- cubic BN, boron-on-nitrogen antisite defect, charge -1, spin 1/2, about C3v symmetry, nucleus: N with 4 B at 1.54 to 1.59 Å, 2.51 Å from the atom with the most spin, mean of 3 alike: r2SCAN on HSE06 geometries (remark: in a test radical the isotropic part was over 25% off the all-electron value) isotropic ¹⁴N hyperfine coupling a 10.8 MHz, axial ¹⁴N hyperfine coupling b (A∥ = a + 2b) 2.27 MHz
- wurtzite AlN (space group No. 186), zirconium–vacancy complex (Zr<sub>Al</sub>–Vac<sub>Al</sub>), charge 0, spin 1, about Cs symmetry, nucleus: N with 4 Al at 1.89 to 1.90 Å, 2.89 Å from the atom with the most spin, mean of 2 alike: DD-PBE0 on HSE06 geometries isotropic ¹⁴N hyperfine coupling a 2.05 MHz, axial ¹⁴N hyperfine coupling b (A∥ = a + 2b) 1.12 MHz, quadrupole coupling eQVzz/h of ¹⁴N -0.03 MHz, net spin on the atom (in its Voronoi cell) 0.037 electrons